DFT results

HSE06 on r2SCAN geometries gives an In atom (bonded to 5 O; 3.98 Å from the defect) at interstitial H (charge -1; as a hydroxyl; nearest metals Zn at 2.4 Å, Ga at 2.4 Å, Zn at 2.5 Å, In at 2.7 Å and In at 2.8 Å) in InGaZnO4 (amorphous) (remark: such values missed their lab check, which had only other elements; a learned potential made the glass; metals trap two of the electrons, and in HSE06 such forms are almost never as stable as charge +1) a ¹¹⁵In quadrupole coupling C_Q (eQV_zz/h) of 249 MHz.